LAK on r²SCAN geometries predicts that an In atom (neighbours O at 2.05, 2.15, 2.35 and 2.47 Å; H at 1.69 Å; nearest metal Ga at 3.12 Å; 1.69 Å from the defect) at an O vacancy holding one H (charge -1; as H on metal; the missing O was bonded to 2 In and 2 Ga; nearest metals Ga at 1.6 Å, Ga at 1.7 Å, In at 2.5 Å, In at 2.9 Å and In at 3.5 Å) in amorphous In-Ga-Zn-O (In:Ga:Zn = 3:2:1) (remark: such values missed their lab check, which had only other elements; a learned potential made the glass; metals trap two of the electrons, and in HSE06 such forms are almost never as stable as charge +1; includes a lasting rearrangement of the glass) has a quadrupole coupling C_Q of ¹¹⁵In of -460 MHz and a field-gradient asymmetry η of 0.79. r²SCAN+rVV10 predicts that a free-standing (001) slab of monoclinic (P21/c) Hf0.5Zr0.5O2 with 6 cation layers (layer-ordered Hf/Zr, (2×1) surface cell, no adsorbates, 1 Ca on Hf sites with 1 O vacancy per 53 Å² cell, dopants in the middle layers) (remark: not checked against measurements) has a solution energy (taking up rock-salt CaO and giving off monoclinic HfO2) of 1.100 eV per Ca.